Calculated properties

r²SCAN predicts that GaAlO2 (R-3m) has a modulus of rigidity of 134 GPa and a Young's modulus of 320 GPa. r2SCAN+rVV10 predicts that Ga1 Ho4 Se3 (Pm-3m) has a modulus of rigidity of 51 GPa and a Young's modulus of 128 GPa. r²SCAN gives Au2 Ge1 In1 (Pmmn) a modulus of rigidity of 22 GPa and a Young's modulus of 62 GPa. r2SCAN+rVV10 predicts that ordered Mg0.25Hg0.25Zn0.5Te (I-42m) has a modulus of rigidity of 18 GPa and a Young's modulus of 47 GPa.